Crystal	Case	Method	Remark	Cl 2p3/2 core-level binding energy (CLBE, from the surface's pre-adsorption vacuum level, aligned to one measured peak) [eV]
surface-hydroxylated m-HfO2(-111) (2.3 OH_t and 2.3 OH_br per nm²)	Cl atom (in Cl3Ge; bonded to Ge, and to Hf of the surface; one of 2 alike) of reacted GeCl4 (split into Cl3Ge (on Hf and O) and Cl (on Hf)), areal coverage of 0.76 per square nanometer	PBEsol ΔSCF on r2SCAN+rVV10 geometries	its lab check passed, but had no case like this; other products may be lower	203.77